First-principles data

DFT (r2SCAN) predicts that copper manganese gallium oxide (CuMnGaO4) [C2/c] has a magnetization M of 0.00 μB per atom.
DFT (r2SCAN) predicts that LiBa4SbSe3 [P63/mmc] has a cell volume per atom of 35.2 A^3/atom.